Calculated properties

- Si(100)-(2×1):H surface (initially one H per dimer atom) with HCl added at a coverage of 1.7 nm⁻², recoil ejection of H from the surface, H atom 0.56 Å below the topmost atom, with 1 H-Si bond to the surface, 3.701 eV recoil along the outward surface normal, 1.18 nm² cell, 0 K, single trajectory: r2SCAN molecular dynamics force pulling the H back (at 2.14 fs) 2.93 eV/Å, force pulling the H back (at 4.95 fs) 2.41 eV/Å, force pulling the H back (at 9.2 fs) 0.79 eV/Å, force pulling the H back (at 15.3 fs) 0.32 eV/Å